First-principles data

compound	symmetry	case	functional	remark	result
trigonal Mo₂SSe₂Te	P3m1, no. 156	point defect Sb_Te (site 2 of 2), 1 in every 6 substituted	DFT-LDA	doubtful	net spin moment of the cell 0.000 μB; largest spin moment on one atom 0.000 μB
monoclinic B₃Al₂P₅	Cm, no. 8	point defect Zn_Al (site 1 of 2), 1 in every 6 substituted	DFT-LDA	doubtful	net spin moment of the cell 0.000 μB; largest spin moment on one atom 0.000 μB
In₅GaS₆	-	point defect Ge_In (site 2 of 3) in a sheet, 1 in every 15 substituted	PBE+D3	doubtful: the moment doesn't fit the electron count, so bands are partly filled on this k-mesh	net spin moment of the cell 0.500 μB; largest spin moment on one atom 0.168 μB
ferroelectric LiNbO3	R3c	W substituting for Nb, 1 in 8	GGA-PBEsol	doubtful	net spin moment of the cell 0.278 μB; largest spin moment on one atom 0.062 μB
Na2Li4CdCl8	I4/mmm	neutral F interstitial, 30-atom cell	PBE+D3	doubtful	net spin moment of the cell 0.333 μB; largest spin moment on one atom 0.154 μB
rhombohedral Li₂TaNbO₆	R3, no. 146	neutral point defect Va_Li (site 1 of 2), calculated in a cell of 40 atoms	AM05	-	net spin moment of the cell 0.999 μB; largest spin moment on one atom 0.069 μB
triclinic MnBi₂Se₂Te₂	P1, no. 1	point defect I_Se (next to 3 Bi), 1 in every 8 substituted	PBE+D3(BJ)	doubtful	net spin moment of the cell 0.076 μB; largest spin moment on one atom 4.151 μB
InGaSSe	-	point defect As_S in a sheet, 1 in every 9 substituted	GGA-PBEsol	doubtful	net spin moment of the cell 1 μB
trigonal LaY₂N₃	P-3m1, no. 164	point defect C_N (next to 3 La and 3 Y), 1 in every 12 substituted	GGA-PBEsol	-	net spin moment of the cell 0.982 μB; largest spin moment on one atom 0.446 μB
tetragonal ordered Cd₀.₇₅Zn₀.₂₅S	P-42m, no. 111	neutral point defect Va_Cd (site 2 of 2), biaxial ε∥ = -0.5% on (001), 32 atoms/cell	GGA-PBEsol	doubtful: the moment doesn't fit the electron count, so bands are partly filled on this k-mesh	net spin moment of the cell 0.888 μB; largest spin moment on one atom 0.090 μB
In5AlP4As2	P3m1	Sn substituting for As (next to 4 In), 1 in 8	HSE06+D3(BJ)	doubtful	net spin moment of the cell 0.000 μB; largest spin moment on one atom 0.000 μB
trigonal MoTiS₃Te	P3m1, no. 156	point defect Sb_S (site 1 of 3), 16.7% Sb doping	PBE+D3(BJ)	-	net spin moment of the cell 0.573 μB; largest spin moment on one atom 0.215 μB
rhombohedral LaBi₂FeO₆	R3, no. 146	point defect Mg_Bi (6-fold site), 1 in every 8 substituted	GGA-PBEsol	-	net spin moment of the cell 19 μB; largest spin moment on one atom 3.916 μB
rhombohedral MgCdSn₂O₆	R3, no. 146	neutral point defect Va_Cd, calculated in a cell of 40 atoms	r²SCAN	-	net spin moment of the cell 2 μB; largest spin moment on one atom 0.350 μB
NaMgBO3	C2/c	Ge substituting for B, 25% Ge	r²SCAN	-	net spin moment of the cell 1.003 μB; largest spin moment on one atom 0.261 μB
trigonal potassium hexafluorotitanate (K₂TiF₆)	P-3, no. 147	neutral point defect Tiᵢ, calculated in a cell of 27 atoms	GGA-PBEsol	doubtful: the moment doesn't fit the electron count, so bands are partly filled on this k-mesh	net spin moment of the cell 1.726 μB; largest spin moment on one atom 0.574 μB
monoclinic Na₃BiO₄	P2/c, no. 13	point defect Ge_Bi, 1 in every 4 substituted	DFT-LDA	-	net spin moment of the cell 1 μB; largest spin moment on one atom 0.494 μB
In2CS	P3m1	neutral S-on-In antisite (4-fold site), 36-atom cell	r²SCAN	-	net spin moment of the cell 1 μB; largest spin moment on one atom 0.141 μB
NaLiTaNbO6	R3	Co substituting for Li, 1 in 4	r²SCAN	-	net spin moment of the cell 2 μB; largest spin moment on one atom 2.057 μB
Al3InSb4	P-43m	neutral H interstitial, 32-atom cell	PBEsol0	-	net spin moment of the cell 1 μB; largest spin moment on one atom 0.107 μB
tetragonal HfZr₂TiO₈	I-4, no. 82	neutral point defect Va_Zr (4-fold site), calculated in a cell of 24 atoms	AM05	-	net spin moment of the cell 2 μB; largest spin moment on one atom 0.591 μB
monoclinic ordered Si₀.₅Ge₂.₅N₄	Pm, no. 6	neutral point defect Va_N (site 4 of 8), calculated in a cell of 28 atoms	GGA-PBE	doubtful: the moment doesn't fit the electron count, so bands are partly filled on this k-mesh	net spin moment of the cell 0.555 μB; largest spin moment on one atom 0.085 μB
zinc blende magnesium selenide	-	point defect Au_Mg, 1 in every 27 substituted	r²SCAN	-	net spin moment of the cell 1 μB; largest spin moment on one atom 0.261 μB
monoclinic Na₃BN₂	P2₁/c, no. 14	neutral point defect Va_B, calculated in a cell of 24 atoms	revPBE	-	net spin moment of the cell 1 μB; largest spin moment on one atom 0.338 μB
paraelectric antimony sulfoiodide	-	point defect Te_I, 1 in every 8 substituted	rev-vdW-DF2	-	net spin moment of the cell 0.998 μB; largest spin moment on one atom 0.335 μB
rhombohedral ordered AlP₀.₆As₀.₄	R3m, no. 160	point defect Sn_As (site 1 of 2), 1 in every 8 substituted	DFT-LDA	doubtful: the moment doesn't fit the electron count, so bands are partly filled on this k-mesh	net spin moment of the cell 0.555 μB; largest spin moment on one atom 0.234 μB
orthorhombic lead titanate (PbTiO₃)	Cmm2, no. 35	point defect N_O (2-fold site), (110)-oriented, in-plane biaxial strain of -2.4%, 1 of 24 sites doped	DFT-LDA	-	net spin moment of the cell 1 μB; largest spin moment on one atom 0.589 μB
normal spinel zinc orthostannate	-	neutral point defect Zn_Sn, calculated in a cell of 28 atoms	GGA-PBE	doubtful	net spin moment of the cell 0.266 μB; largest spin moment on one atom 0.025 μB
hexagonal ScAl₂N₃	P6₃mc, no. 186	neutral point defect Va_N (next to 1 Al and 3 Sc), calculated in a cell of 48 atoms	r2SCAN+rVV10	-	net spin moment of the cell 1 μB; largest spin moment on one atom 0.079 μB
cubic K₃BiO₃	P2₁3, no. 198	point defect Cd_Bi, 1 in every 4 substituted	GGA-PBEsol	-	net spin moment of the cell 1 μB; largest spin moment on one atom 0.213 μB
Se	P3121	neutral Se vacancy, 27-atom cell	PBE+D3	doubtful: the moment doesn't fit the electron count, so bands are partly filled on this k-mesh	net spin moment of the cell 0.564 μB; largest spin moment on one atom 0.149 μB
monoclinic ordered MnSe₀.₅Te₀.₅	Cm, no. 8	neutral point defect Va_Te, calculated in a cell of 32 atoms	r2SCAN+rVV10	-	net spin moment of the cell 0.000 μB; largest spin moment on one atom 4.341 μB